amorphous SiO2 with 4.1 OH per nm², carrying the product of O-H* + Mo(cht)(CO)3 → O-Mo(CO)3(cht·H)*, reaction Mo(CO)3(cht·H)* + H2 → Mo(CO)2(cht·H)(H2)* + CO, 10 Pa gas pressure, 1.45 nm² cell
functional: transition-state theory on optB88-vdW//r2SCAN+rVV10
remark: not checked against measurements; from a constrained structure, not a true saddle; one patch of a glass that a learned potential made; the slab has a lower form; with estimated vibrations
log10 of the forward rate constant from the adsorbed state (s⁻¹) at 250 °C: -1.8

bare Ru(0001), reaction Ru(PhEt)(Et-chd) → Ru(PhEt)* + Et-chd* (Ru(PhEt)(Et-chd) = (1-ethyl-1,4-cyclohexadiene)(ethylbenzene)ruthenium) at a full inhibitor layer of butanethiol (bound by BuSH → C4H9S* + ½ H2; 5.7 per nm²), 1.57 nm² cell, gas at 10 Pa
functional: transition-state theory on optB88-vdW//r2SCAN+rVV10
remark: not checked against measurements; a surface atom is drawn up, over an unknown barrier; from a constrained structure, not a true saddle; its electronic state is in doubt; with estimated vibrations
log10 of the forward rate constant from the adsorbed state (s⁻¹) at 250 °C: -55.2

NH₂/NH-terminated amorphous Si₃N₄ (4.3 NH₂/nm², 4.3 NH/nm²), reaction [C2H3O2]* + RuCpEt(CO)2 → [C2H3O2]Ru(C5H5)Et(CO)* + CO (RuCpEt(CO)2 = dicarbonyl(cyclopentadienyl)(ethyl)ruthenium) at a full inhibitor layer of acetic acid (bound by AcOH + NH2* → C2H3O2* + NH3; 4.3 per nm²), 10 Pa gas pressure, 1.16 nm² cell
functional: transition-state theory on ωB97M-V//r2SCAN+rVV10
remark: not checked against measurements; from a constrained structure, not a true saddle; its edge-sharing tetrahedra may be unusually reactive; one patch of a glass that a learned potential made; the slab has a lower form; with estimated vibrations
log10 of the forward rate constant from the adsorbed state (s⁻¹) at 250 °C: -11.2

a-Al₂O₃ with a surface OH coverage of 7.2 per nm², reaction Mo(CO)6 → Mo(CO)5* + CO at a full inhibitor layer of benzotriazole (bound by benzotriazole + OH* → C6H4N3* + H2O; 3.6 per nm²), less one molecule per cell,, 10 Pa gas pressure, 1.11 nm² cell
functional: transition-state theory on rev-vdW-DF2//r2SCAN+rVV10
remark: not checked against measurements; one patch of a glass that a learned potential made; the slab has a lower form; with estimated vibrations
log10 of the forward rate constant from the adsorbed state (s⁻¹) at 250 °C: -2.5

a-HfO₂ with a surface OH coverage of 6.7 per nm², reaction O-[C5H13O2Si]* + HfCp(NMe2)3 → O-Hf(C5H5)(NMe2)2* + [C5H13O2Si]NMe2* (HfCp(NMe2)3 = (cyclopentadienyl)tris(dimethylamido)hafnium) at a full inhibitor layer of trimethoxy(propyl)silane (bound by Si(nPr)(OMe)3 + H* → SiC5H13O2* + CH4O; 2.5 per nm²), less one molecule per cell,, 10 Pa gas pressure, 1.19 nm² cell
functional: transition-state theory on optB88-vdW//r2SCAN+rVV10
remark: not checked against measurements; a higher saddle may lie on the way; an unconfirmed saddle; one patch of a glass that a learned potential made; with estimated vibrations
log10 of the forward rate constant from the adsorbed state (s⁻¹) at 250 °C: -9.9